Computed values

| formula | symmetry | system | method | remark | result |
|---|---|---|---|---|---|
| NbPd2 | I4/mmm | (100) surface, 8.4 Å film | DFT-r2SCAN | - | electron work function 4.36 eV |
| MgHgZnS₃ | P3m1, no. 156 | V(Zn)⁰ center (site 2 of 2), 48-atom cell | DFT-r2SCAN | doubtful: the moment doesn't fit the electron count, so bands are partly filled on this k-mesh | total spin magnetic moment of the cell 1.556 Bohr magnetons; maximum local spin moment 0.273 Bohr magnetons |
| L21 YCu₂In | - | (110) surface, 4.6 Å film | HISS | - | electron work function 3.38 eV |
| Ga₂Al₂NP₃ | P3m1, no. 156 | (112̄0) surface, 9.2 Å film | HSE12 | - | EA 3.37 eV |
| La₂Ti₂O₇ | - | (110)-oriented film, about 12 Å thick (on the ordered crystal's own axes), with S for the outermost O | mBEEF | - | VBM depth below vacuum 6.90 eV |
| Li₆UO₆ | R3̄m, no. 166 | (101̄1) surface, 10.3 Å film | DFT-HSE06 | - | average distance from each atom to its closest neighbor 1.925 angstrom; distance between the top and bottom atomic planes of the slab 8.534 angstrom; shortest interatomic distance d_min 1.877 angstrom |
| CaCu₂AsSb | P3m1, no. 156 | - | SCAN | - | DOS near E_F (about ±0.4 eV) 0.448 states/eV per atom |
| Cr₂Ta₂C₃ | C2/m, no. 12 | (001) surface, 9.7 Å film | HISS | - | net spin moment 0.67 μ_B/atom |